Within WC, FeCuC5N6O [I4mm] is found to have a maximum local spin moment of 0.619 Bohr magnetons.